Calculated properties

alpha-quartz SiO2 (P3221), vacancy of Si next to interstitial H, net spin 1 μB at charge 0 and 0 μB at charge -1, in a metastable form at charge 0 and -1 by DD-r²SCAN (remark: such values missed their lab check) -> energy released on relaxing charge state 0 from the equilibrium geometry of charge state -1 to its own 1.74 eV, SHR in charge state 0, from the geometry of charge state -1 47, ħω_eff, charge state q = 0, along the 0/-1 configuration coordinate 32 meV, energy released on relaxing charge state -1 from the equilibrium geometry of charge state 0 to its own 1.65 eV, SHR in charge state -1, from the geometry of charge state 0 38, ħω_eff, charge state q = -1, along the 0/-1 configuration coordinate 37 meV
a-InZnO (In:Zn = 1:1), O atom (bonded to 3 In and 1 Zn; 3.59 Å from the defect) at an O vacancy (charge +2; the missing O was bonded to 2 In and 2 Zn; nearest metals In at 2.4 Å, In at 2.7 Å, Zn at 2.7 Å, Zn at 2.7 Å and Zn at 2.7 Å) by r²SCAN (remark: such values missed their lab check; a learned potential made the glass) -> ¹⁷O quadrupole coupling constant (C_Q) 0.97 MHz, η (EFG) 0.49